At the r²SCAN+rVV10 level, LiGa2AsSe2 in I-4m2 shows a ΔE for the lowest-energy site swap of two unlike atoms of 1.19 eV.